{"compound": "GaSbSe3", "space_group": "P21/c", "system": "spin polarization neglected", "method": "r2SCAN+rVV10", "volume [Å^3/atom]": 27.4}